an isolated pair of neutral Ne and Ca atoms, lowest electronic state found, relative to the separate atoms by scalar-relativistic CCSD(T) (remark: not checked against measurements) => interaction energy (2.6 Å apart) 0.283 eV, interaction energy (2.8 Å apart) 0.205 eV, interaction energy (3 Å apart) 0.146 eV, interaction energy (3.25 Å apart) 0.092 eV, interaction energy (3.5 Å apart) 0.055 eV
hydroxylated α-Al2O3(0001), with 15.3 bridging OH per nm², band of the O-H stretch of hydrogen-bonded OH bonded to two Al (2 modes per cell) at the reacting site before the step O-H* + HfCl4 → O-HfCl3* + HCl, 1.4 nm² cell by rev-vdW-DF2 => mean length of the stretching bonds 0.986 Å
amorphous In2O3, O atom (bonded to 4 In; to 3 In without the defect; 3.40 Å from the defect) at an O vacancy holding one H (charge -1; as H on metal; the missing O was bonded to 3 In; nearest metals In at 1.8 Å, In at 1.9 Å, In at 2.2 Å, In at 3.5 Å and In at 3.5 Å) by HSE06 on r2SCAN geometries (remark: such values missed their lab check; a learned potential made the glass; it may ionize in a larger cell; metals trap two of the electrons, and in HSE06 such forms are almost never as stable as charge +1) => quadrupole coupling C_Q of ¹⁷O -2.96 MHz
clean (110) surface of tungsten, reaction Hf(NO3)4 → HfN3O10* + O* + NO* (in which further bonds part too), 1.13 nm² surface unit cell, gas-phase pressure of 10 Pa by transition-state theory on optB88-vdW//r2SCAN+rVV10 (remark: r2SCAN+rVV10 missed its lab check on sticking probabilities; a lower, reacted state exists; an upper limit; no saddle was found; other bonds change too) => log10 of the net rate per site in s⁻¹, ignoring competing reactions (150 °C) 4.1, log10 of the net rate per site in s⁻¹, ignoring competing reactions (250 °C) 4.0, log10 of the net rate per site in s⁻¹, ignoring competing reactions (350 °C) 4.0, log10 of the net rate per site in s⁻¹, ignoring competing reactions (450 °C) 4.0
gaseous Hf(OMe)4(NH3) by PBE0-D3(BJ) => dipole moment 1.65 D, HOMO energy -7.09 eV, calculated HOMO-LUMO gap 6.69 eV, zero-point energy 533.0 kJ/mol, standard entropy at 298 K 596 J/(mol K), harmonic wavenumber of the strongest infrared band 1169 cm-1
single Re adatom on a free-standing pristine 1T-PtSe2 monolayer by RPBE on r2SCAN+rVV10 geometries (remark: the same calculation in r2SCAN+rVV10 missed its lab check; may not be converged; a second code binds it more weakly) => energy relative to the free atom (at the transition state for passing through) -2.63 eV
PtAl2 (Fm-3m), slip by 1/2[1-10] on (110), between atomic planes 2.09 Å apart by PBEsol on r2SCAN geometries (remark: not checked against measurements) => unstable stacking fault energy (relaxed only along the normal) 1380 mJ/m²
gaseous BEt2, name: diethylboron by r2SCAN-D4//ωB97X-D3(BJ) => adiabatic ionization energy 5.97 eV
CHNH2(ads) → CHNH(ads) + H(ads) on the Rh(111) surface by rev-vdW-DF2 => N-H distance in the transition state (breaking bond) 1.47 Å, magnitude of the transition state's imaginary frequency (rigid slab) 1211 cm-1, net Bader charge on the adsorbate in the transition state -0.17 e, zero-point correction to the forward barrier -0.25 eV
interstitial H in amorphous In-Ga-Zn oxide (In:Ga:Zn = 4:2:3), charge -1, as a hydroxyl whose O is bonded to Zn at 2.01 Å, Zn at 2.26 Å, In at 2.32 Å, with the next O 2.21 Å from H by DFT (r2SCAN) (remark: a learned potential made the glass; this method's wavenumbers just missed their lab check) => harmonic O-H stretch wavenumber 3660 cm-1, O-H bond length 0.970 Å, Bader charge of H 0.54 e
amorphous Ga2O3, O atom (bonded to 3 Ga; 3.20 Å from the defect) at an O vacancy (charge +2; the missing O was bonded to 2 Ga; nearest metals Ga at 2.4 Å, Ga at 2.7 Å, Ga at 3.0 Å, Ga at 3.3 Å and Ga at 3.5 Å) by DFT (r2SCAN) (remark: such values missed their lab check; a learned potential made the glass) => quadrupole coupling C_Q of ¹⁷O 4.59 MHz, field-gradient asymmetry η 0.55
polar orthorhombic (Pca21) ZrO2 with Al on 6.25% of the cation sites and compensating vacancies on 1.56% of the O sites, (001) film at -1% biaxial strain, one quasi-random Zr30Al2O63 cell by r2SCAN+rVV10 => mean Born effective charge of Al 3.38 e, mean Born effective charge of Zr 5.33 e, mean Born effective charge of O -2.64 e